Computed values

Calculations on the (110) surface of Co2PdAl3 (P4/mmm) (4.0 Å film) with r²SCAN+rVV10 yield a surface energy of 2.2 J/m2.